Computed values

Task: estimate the HSE06 result for the Ge dangling bond backed by Si_2Ge, with added H, in the interface region of SiO2 on a strain-relaxed Si0.5Ge0.5(001) substrate (located in Si0.5Ge0.5, interface 2 at a distance of 0.6 Å) (remark: one site in one model; shallow levels aren't counted; a lower structure may be missing).
Answer: stable charge state for EF from EV to EC in Si0.5Ge0.5 0.00 e

Task: estimate the TASK result for Ge on Si's site near the interface of pseudomorphic Si0.5Ge0.5 on Si(001) (0.7 Å into the Si from interface 1, at a site bonded to 1 Ge + 3 Si) (remark: one site in one model; shallow levels aren't counted).
Answer: stable charge state for EF from EV to EC in Si0.5Ge0.5 0.00 e